Formula & Method & Remark & log₁₀ of the forward rate constant kf (s⁻¹) at 200 °C & log₁₀ of the forward rate constant kf (s⁻¹) at 300 °C & log₁₀ of the forward rate constant kf (s⁻¹) at 400 °C & log10 of the reverse rate constant in s⁻¹ at 300 °C, per site at unit coverages \\
\hline
CH3C(C)C(CH2)CH3* dissociation to CH3C(C)C(CH)CH3* + H* at the (0001) surface of ruthenium & harmonic transition-state theory on optB88-vdW//rev-vdW-DF2 & the same calculation in rev-vdW-DF2 missed its lab check on barriers & 11.3 & 11.6 & 11.9 & 6.3 \\